Simulation summary

SiHF* → SiH* + F* on the Si-terminated CoSi2(111) surface
functional: r2SCAN+rVV10//rev-vdW-DF2
remark: the same calculation in rev-vdW-DF2 missed its lab check
activation energy from the adsorbed reactant: 1.05 eV

elementary step Ta(C2H5)F4* + * → TaF4* + C2H5* on Al-terminated Al3Ta(110)
functional: optB88-vdW//rev-vdW-DF2
remark: the same calculation in rev-vdW-DF2 missed its lab check; the saddle has no imaginary mode on a rigid slab; the saddle is mainly another motion than the bond's breaking
activation energy from the adsorbed reactant: 0.42 eV

elementary step CCCCC* + * → CCC* + C2* on Al-terminated RuAl(100)
functional: r2SCAN+rVV10//rev-vdW-DF2
remark: the same calculation in rev-vdW-DF2 missed its lab check
activation energy from the adsorbed reactant: 1.40 eV

the reaction BHOC(CF3)(CHC(CF3)(O))* → hfac* + BH* on Ir(111), hfac: hexafluoroacetylacetonate
functional: rev-vdW-DF2
remark: this method missed its lab check
activation energy from the adsorbed reactant: 0.88 eV

HCOOH* → HCO* + OH* on Mo(110) precovered with 10.7 O atoms/nm², cell cross-section 1.12 nm^2
functional: RPBE//rev-vdW-DF2
remark: the layer rearranges into a lower form than its reference; the layer has a lower arrangement that the search missed; the barrier may be far too high, as the path may not begin at the reactant's lowest pose; counts from the reactant's rearranged layer; the top may be too high, as its layer is in a higher form than the reactant's
activation energy from the adsorbed reactant: 1.16 eV

splitting of chemisorbed CH2 into adsorbed CH and a hydrogen adatom on Si-terminated WSi2(112) with the tetragonal structure
functional: r2SCAN+rVV10//rev-vdW-DF2
remark: the same calculation in rev-vdW-DF2 missed its lab check; the surface itself rearranges
activation energy from the adsorbed reactant: 0.85 eV

bond-breaking step that turns adsorbed CH3NH2 into adsorbed CH3NH plus hydrogen adatom on Ni/Si-terminated NiSi(111)
functional: RPBE//rev-vdW-DF2
activation energy from the adsorbed reactant: 0.83 eV
transition-state energy relative to the gas-phase reactant: -0.03 eV

CH3CH(a) → CH3(a) + CH(a) on the tungsten (110) surface
functional: rev-vdW-DF2
remark: this method missed its lab check
activation energy from the adsorbed reactant: 0.90 eV

the reaction Mo(NH)(CO)* → Mo(NH)* + CO* on Mo/N-terminated β-Mo2N(001)
functional: optB88-vdW//rev-vdW-DF2
remark: the same calculation in rev-vdW-DF2 missed its lab check; an earlier saddle may be higher
activation energy from the adsorbed reactant: 0.63 eV

surface reaction CH3NH(a) → CH2NH(a) + H(a) on the Si termination of TiSi(210) (unit cell axes b < c < a)
functional: rev-vdW-DF2
remark: this method missed its lab check
activation energy from the adsorbed reactant: 0.93 eV

the reaction cyclo[CH(O)CHCHCHCHCH]* → C6H6* + O* on Ru(0001)
functional: RPBE//rev-vdW-DF2
activation energy from the adsorbed reactant: 0.54 eV

bond scission in CH2OH* yielding HCHO* + H* on hexagonal MoSi2(10-11) terminated by Si atoms
functional: optB88-vdW//rev-vdW-DF2
remark: the same calculation in rev-vdW-DF2 missed its lab check; the surface itself rearranges
activation energy from the adsorbed reactant: 0.78 eV

reaction Cu(acac)2* → Cu(acac)* + acac* on Al-terminated θ-CuAl2(001) precovered with 15.9 Al per nm², 1.83 nm² cell, acac: acetylacetonate
functional: rev-vdW-DF2
remark: this method missed its lab check on clean surfaces' barriers; a bond is so stretched that an adsorbate may be little more than its pieces; an adsorbed state may be short-lived; it may split as it lands; the saddle is mainly another motion than the bond's breaking
activation energy from the adsorbed reactant: 0.01 eV

*CNH → *CN + *H on C54-TiSi2(111) (Si-terminated)
functional: rev-vdW-DF2
remark: this method missed its lab check; the surface itself rearranges
activation energy from the adsorbed reactant: 1.04 eV

elementary step CH3C(O)CHC(O)CH2O* + * → CH3C(O)CHC(O)CHO* + H* on Cu(111)
functional: RPBE//rev-vdW-DF2
activation energy from the adsorbed reactant: 0.90 eV

the reaction SiSiSi* → Si2* + Si* on Rh(111)
functional: optB88-vdW//rev-vdW-DF2
remark: the same calculation in rev-vdW-DF2 missed its lab check; an adsorbate's atoms are at most weakly bonded to each other
activation energy from the adsorbed reactant: 0.09 eV

N(CH3)2* + NH2* formation from (CH3)2NNH2* on the (10-11) plane of ε-TaN with a terminating N layer
functional: optB88-vdW//rev-vdW-DF2
remark: the same calculation in rev-vdW-DF2 missed its lab check
activation energy from the adsorbed reactant: 0.28 eV
transition-state energy relative to the gas-phase reactant: -1.86 eV

bond-breaking step that turns adsorbed CHNH into adsorbed CNH plus hydrogen adatom on Hf/N-terminated HfN(100)
functional: optB88-vdW//rev-vdW-DF2
remark: the same calculation in rev-vdW-DF2 missed its lab check; the program warned about an electronic state
activation energy from the adsorbed reactant: 1.17 eV

the reaction Nb(CH3O)* → Nb* + CH3O* on Si-terminated NbSi2(10-12)
functional: RPBE//rev-vdW-DF2
remark: the surface itself rearranges; a much lower path may exist; an earlier saddle may be higher
activation energy from the adsorbed reactant: 1.45 eV

elementary step CH3C(CH2)(CH3)N* + * → CH3C(CH3)N* + CH2* on Si-terminated TaSi2(10-12)
functional: RPBE//rev-vdW-DF2
remark: the barrier may be far too high, as the path may not begin at the reactant's lowest pose
activation energy from the adsorbed reactant: 1.24 eV

CH3C_ad → CH2C_ad + H_ad on IrSi (011) (Si-terminated, axes b < a < c)
functional: r2SCAN+rVV10//rev-vdW-DF2
remark: the same calculation in rev-vdW-DF2 missed its lab check
activation energy from the adsorbed reactant: 0.56 eV

the reaction CH3CHCH2* → CH2CHCH2* + H* on Co/Si-terminated CoSi(100)
functional: RPBE//rev-vdW-DF2
activation energy from the adsorbed reactant: 0.76 eV
transition-state energy relative to the gas-phase reactant: 0.27 eV

SiHCl* → SiCl* + H* on the Si-terminated Mo5Si3(110) surface
functional: rev-vdW-DF2
remark: this method missed its lab check
activation energy from the adsorbed reactant: 0.56 eV

the reaction SiHI2* → SiI2* + H* on Ni-terminated δ-Ni2Si(100) (axes b < a < c)
functional: rev-vdW-DF2
remark: this method missed its lab check
activation energy from the adsorbed reactant: 0.39 eV

bond-breaking step that turns adsorbed CH3F into adsorbed CH3 plus fluorine adatom on Al/Ir-terminated IrAl(110)
functional: rev-vdW-DF2
remark: this method missed its lab check
activation energy from the adsorbed reactant: 0.95 eV
transition-state energy relative to the gas-phase reactant: 0.65 eV

the reaction cyclo[C(CH2CH3)(O)CHCHCHCH]* → (EtCp)* + O* on Ni(111)
functional: optB88-vdW//rev-vdW-DF2
remark: the same calculation in rev-vdW-DF2 missed its lab check
activation energy from the adsorbed reactant: 0.32 eV

SiH3F* → SiH3* + F* on the Si-terminated NiSi2(111) surface
functional: r2SCAN+rVV10//rev-vdW-DF2
remark: the same calculation in rev-vdW-DF2 missed its lab check
activation energy from the adsorbed reactant: 0.93 eV
transition-state energy relative to the gas-phase reactant: 0.68 eV

reaction CHOH* → CH* + OH* on Si-terminated PtSi(011) (axes b < a < c)
functional: r2SCAN+rVV10//rev-vdW-DF2
remark: the same calculation in rev-vdW-DF2 missed its lab check
activation energy from the adsorbed reactant: 0.71 eV

surface scission of the Al–N(CH3)2 bond, Al(N(CH3)2)* → Al* + N(CH3)2*, on CoAl(110) with mixed Al/Co termination
functional: RPBE//rev-vdW-DF2
activation energy from the adsorbed reactant: 1.79 eV

CH2C(O)CHCC(a) → CCCHCO(a) + CH2(a) on the cobalt (0001) surface
functional: rev-vdW-DF2
remark: this method missed its lab check
activation energy from the adsorbed reactant: 0.65 eV

TiHN* → TiH* + N* on TiN(100) (N/Ti-terminated)
functional: optB88-vdW//rev-vdW-DF2
remark: the same calculation in rev-vdW-DF2 missed its lab check; the saddle has no imaginary mode on a rigid slab
activation energy from the adsorbed reactant: 3.27 eV

dissociation step *CH3C(C)CH → *CH3CCH + *C on the (110) facet of NiAl terminated by both Al and Ni
functional: optB88-vdW//rev-vdW-DF2
remark: the same calculation in rev-vdW-DF2 missed its lab check
activation energy from the adsorbed reactant: 1.06 eV